Simulation summary

amorphous In-Zn oxide (In:Zn = 1:1), O atom (neighbours Zn at 1.99 Å (which has 4 O), Zn at 2.05 Å (4 O), Zn at 2.06 Å (4 O), In at 2.26 Å (5 O)), defect-free, quenched sample 6, 1 eV broadening, energy scale calibrated to ZnO's measured peak by r2SCAN with half a core hole (remark: not checked against measurements; a learned potential made the glass) → O K-edge absorption cross section at the 1st of 3 peaks 1.19 Mb, O K-edge XAS peak cross-section (peak 2 of 3) 0.99 Mb, absolute height of the 3rd of 3 oxygen K-edge absorption peaks 0.72 Mb
a-InGaZnO (In:Ga:Zn = 2:1:1), O atom (of a hydroxyl; neighbours Ga at 1.98 Å (which has 4 O), Zn at 2.26 Å (5 O), In at 2.28 Å (6 O); H at 1.016 Å; 1.02 Å from the defect) at interstitial H (charge +1; as a hydroxyl; nearest metals Ga at 2.3 Å, Zn at 2.5 Å, In at 2.7 Å, Ga at 2.7 Å and Zn at 2.8 Å), 1 eV broadening, energy scale calibrated to ZnO's measured peak by LAK with a full core hole on r2SCAN geometries (remark: not checked against measurements; a learned potential made the glass) → O K-edge absorption cross section at the 1st of 3 peaks 1.08 Mb, O K-edge XAS peak cross-section (peak 2 of 3) 1.53 Mb, absolute height of the 3rd of 3 oxygen K-edge absorption peaks 0.39 Mb
amorphous In-Ga-Zn oxide (In:Ga:Zn = 1:3:2), O atom (neighbours Ga at 1.86 Å (which has 4 O), Zn at 1.95 Å (4 O), Zn at 1.97 Å (4 O), In at 2.32 Å (6 O)), defect-free, quenched sample 7, 1 eV broadening, energy scale calibrated to ZnO's measured peak by r2SCAN with half a core hole (remark: not checked against measurements; a learned potential made the glass) → O K-edge absorption cross section at the 1st of 3 peaks 1.30 Mb, O K-edge XAS peak cross-section (peak 2 of 3) 1.27 Mb, absolute height of the 3rd of 3 oxygen K-edge absorption peaks 0.55 Mb
amorphous ternary oxide containing gallium and zinc in a mole ratio of 1 to 1, O atom (neighbours Ga at 1.86 Å (which has 4 O), Ga at 1.88 Å (4 O), Ga at 1.99 Å (5 O)), defect-free, quenched sample 6, 1 eV broadening, energy scale calibrated to ZnO's measured peak by LAK with a full core hole on r2SCAN geometries (remark: not checked against measurements; a learned potential made the glass) → peak photoabsorption cross section in the single-peaked O K-edge spectrum 1.24 Mb
amorphous In-Ga oxide (In:Ga = 1:5), O atom (neighbours Ga at 1.79 Å (which has 4 O), Ga at 1.93 Å (5 O), In at 2.17 Å (6 O)), defect-free, quenched sample 3, rearranged to a lower form, 1 eV broadening, energy scale calibrated to ZnO's measured peak by r2SCAN with half a core hole (remark: not checked against measurements; a learned potential made the glass) → O K-edge absorption cross section at the 1st of 3 peaks 1.24 Mb, O K-edge XAS peak cross-section (peak 2 of 3) 0.91 Mb, absolute height of the 3rd of 3 oxygen K-edge absorption peaks 0.86 Mb
amorphous In-Ga-Zn oxide (In:Ga:Zn = 2:1:3), O atom (neighbours Ga at 1.85 Å (which has 4 O), Zn at 2.06 Å (3 O), In at 2.12 Å (5 O), Zn at 2.16 Å (4 O); 2.47 Å from the defect) at an O vacancy (charge 0; the missing O was bonded to 1 Ga and 2 Zn; nearest metals Ga at 1.4 Å, Zn at 1.5 Å, Zn at 2.1 Å, Zn at 3.1 Å and In at 3.5 Å), 1 eV broadening, energy scale calibrated to ZnO's measured peak by r2SCAN with half a core hole (remark: not checked against measurements; a learned potential made the glass) → O K-edge absorption cross section at the 1st of 3 peaks 0.90 Mb, O K-edge XAS peak cross-section (peak 2 of 3) 1.03 Mb, absolute height of the 3rd of 3 oxygen K-edge absorption peaks 0.86 Mb
a-InGaZnO4 obtained at a quenching rate of 3 K ps⁻¹, O atom (neighbours Ga at 1.96 Å (which has 5 O), Zn at 2.04 Å (4 O), In at 2.09 Å (5 O), In at 2.47 Å (6 O)), defect-free, quenched sample 6, 1 eV broadening, energy scale calibrated to ZnO's measured peak by r2SCAN with half a core hole (remark: not checked against measurements; a learned potential made the glass) → O K-edge absorption cross section at the 1st of 3 peaks 1.10 Mb, O K-edge XAS peak cross-section (peak 2 of 3) 0.98 Mb, absolute height of the 3rd of 3 oxygen K-edge absorption peaks 0.80 Mb
amorphous ternary oxide containing gallium and zinc in a mole ratio of 1 to 2, O atom (neighbours Zn at 1.88 Å (which has 4 O), Zn at 1.91 Å (3 O), Zn at 1.93 Å (4 O)), defect-free, quenched sample 4, 1 eV broadening, energy scale calibrated to ZnO's measured peak by r2SCAN with a full core hole (remark: not checked against measurements; a learned potential made the glass) → O K-edge absorption cross section at the 1st of 3 peaks 1.10 Mb, O K-edge XAS peak cross-section (peak 2 of 3) 0.43 Mb, absolute height of the 3rd of 3 oxygen K-edge absorption peaks 0.46 Mb